We ran r2SCAN on manganese tetraboride (Pnnm) (+0.75% uniaxial deformation along [001]) and found that its density of electronic states g(E) within roughly 0.2 eV on either side of the Fermi level is 0.108 states/eV per atom, its DOS spin polarization near E$_F$ is -7.89 % and its highest spin moment of any atom is 0.745 μ_B.